| Compound | Symmetry | Case | Functional | Remark | Result |
|---|---|---|---|---|---|
| Ir2CoNi | C2/m | -0.75% uniaxial strain along [100] | r²SCAN | without LO-TO splitting | highest Γ-point phonon frequency 269 cm^-1 |
| Cs2SnF3Br | I4mm | - | GAM | doubtful: it includes the strain energy of another functional's geometry | E_f -2.3 eV per atom |
| Cu3VS3Te | R3m | - | HSE | without LO-TO splitting | highest Γ-point phonon frequency 457 cm^-1 |
| Pb2ZnSnSe4 | R-3m | - | HSE | - | calculated lowest direct band-gap energy E_dir 0.357 eV |
| Ba2ZrPbO6 | Fm-3m | -0.5% uniaxial strain along [111] | vdW-DF-C09 | - | calculated lowest direct band-gap energy E_dir 1.981 eV |
| SrYScTe4 | P2/m | +2.4% biaxial strain in the (001) plane, other dimensions held | r²SCAN | without LO-TO splitting | highest Γ-point phonon frequency 212 cm^-1 |
| ordered PdGe0.5Si0.5 | Fm-3m | - | MS2 | - | N(E) within ~0.2 eV of EF 0.374 states/eV per atom; ⟨vF⟩ 8.643 10⁵ m/s |
| ordered Hg0.75Cd0.25Se0.25Te0.75 | Pmm2 | - | r²SCAN | - | lowest zone-center optical phonon frequency (negative if imaginary) 15.76 cm^-1 |